Computed values

GeTcO4 (C2/m) | r2SCAN meta-GGA | total magnetic moment per atom 0.00 Bohr magnetons per atom
AgZn3ScSe5 (P3m1) | r²SCAN+rVV10 | enthalpy of formation -1.00 eV atom⁻¹
Mn2IrAl (P4/mmm) | r2SCAN meta-GGA | incompressibility 152 GPa
Ag2CdGeO4 (C2/m) | r2SCAN meta-GGA | total magnetic moment per atom 0.00 Bohr magnetons per atom
NaAg3RuO5 (C2/m) | r2SCAN meta-GGA | enthalpy of formation -0.77 eV atom⁻¹
Y2Ga3Ge4 (C2/m), non-spin-polarized | r2SCAN meta-GGA | V/N 20.2 A^3/atom
Ra2Ba3Pb2Te4 (R-3m) | optB86b-vdW | V/N 42.4 A^3/atom
Cs2RbNbSe4 (P212121) | HSEsol | calculated smallest direct band-gap energy E_g,dir 2.89 eV | bandgap calculated with spin–orbit coupling (SOC) 2.86 eV | mass density 4.24 g/cm³ | ΔE vs. competing phases 0 meV per atom
Hf2NbFe (P4/nmm) | r2SCAN meta-GGA (remark: the magnetic order is undecided) | total magnetic moment per atom 0.21 Bohr magnetons per atom
Fe2Ti3N3 (I4/mmm) | r2SCAN meta-GGA | G 152 GPa | Young's modulus E 377 GPa
TbCoIn2 (Pmma), double counting: fixed, bands: r2scan, kelvin: 600 | r²SCAN+DMFT at 600 K with a fixed double counting, paramagnetic (remark: 4f levels left out; 4f moments left out) | charge gap of the paramagnetic DMFT solution 0.0 eV | largest long-time local moment (z component, paramagnetic DMFT) 0.71 Bohr magnetons | largest instantaneous local magnetic moment along one axis from DMFT 1.56 Bohr magnetons
TlInSiF6 (P3m1) | HSE06 hybrid DFT | calculated electronic band gap 4.99 eV
CrGe3 (Pmma) | r2SCAN meta-GGA | enthalpy of formation 0.09 eV atom⁻¹
V2Cr3Si (P-3m1), non-spin-polarized | r2SCAN meta-GGA | V/N 11.9 A^3/atom
MgAlNbWN4 (Pbcm), (102) surface | r2SCAN meta-GGA | surface energy σ 2.57 J/m^2
Cd2BeTe3 (C2) | r²SCAN+rVV10 | mass density 5.71 g/cm³ | ΔE vs. competing phases 21 meV per atom | E_coh 2.82 eV atom⁻¹
Th14Hf7TiO44 (P1) | HSE06 hybrid DFT | calculated smallest direct band-gap energy E_g,dir 5.27 eV
Si2O3(CO3) (Pmn21) | r²SCAN+rVV10 | enthalpy of formation -2.37 eV atom⁻¹
Bi2UO6 (P-3m1) | r²SCAN+U | V/N 13.9 A^3/atom
NiSc3O6 (Ibca) | r²SCAN+U | mass density 4.23 g/cm³ | ΔE vs. competing phases 77 meV per atom
ScAl3O6 (P-3m1) | r2SCAN meta-GGA | V/N 9.7 A^3/atom
Li2Zn3P2H2 (P-3m1) | r2SCAN meta-GGA | mass density 2.93 g/cm³ | ΔE vs. competing phases 38 meV per atom | E_coh 2.51 eV atom⁻¹ | density of states at the Fermi level 0.04 per eV per atom
Sr2AuCdSnBi (P3m1) | r²SCAN+rVV10 | enthalpy of formation -0.72 eV atom⁻¹
CoIr2S4 (Fd-3m) | r2SCAN meta-GGA | V/N 17.2 A^3/atom